compound & symmetry & theory & lowest optical phonon at the zone centre (negative if imaginary) [cm⁻¹] \\
\hline
Pd-Pt-Au compound PdPtAu$_7$ & No. 162 & EAM (force field) & 25.64 \\
O$_{12}$Pd$_2$SeSr$_2$Te & No. 5 & MACE-MPA-0 (machine-learned potential) & 60.11 \\
BiK$_2$Mg$_2$Sb & No. 99 & DFT-LDA & 65.44 \\
U2Zr & P6/mmm & PET-MAD-S 1.6 (machine-learned potential) & 38.95 \\
IrPTe & No. 31 & MACE-MPA-0 (machine-learned potential) & 86.64 \\
Nb3Mo2Cu & Cmmm & MACE-MPA-0 (machine-learned potential) & 84.43 \\
CLiNO & No. 160 & HSE06 hybrid DFT & 67.48 \\
Cd$_7$S$_3$Te$_4$ & No. 160 & SevenNet-0 (machine-learned potential) & 15.82 \\
Pt-Cu-Al compound PtCuAl$_6$ & No. 187 & PET-OMat-S (machine-learned potential) & -197.3 \\
La-Au-Al compound LaAuAl & No. 12 & DFT (PBEsol) & 48.68 \\
magnesium copper aluminum telluride (Mg$_2$CuAlTe$_4$) & No. 121 & vdW-DF & 52.57 \\
Ti-Cu compound Ti$_4$Cu$_3$ & No. 139 & MACE-MPA-0 (machine-learned potential) & 99.54 \\
CoNNbO & No. 129 & DFT (PBEsol) & -193.8 \\
Au-Sn compound Au$_3$Sn$_4$ & No. 166 & DFT (PBEsol) & 31.85 \\
Mo-Al compound MoAl$_4$ & No. 87 & HSE06 hybrid DFT & 206.1 \\
Br$_2$ISc & No. 12 & rev-vdW-DF2 & 41.75 \\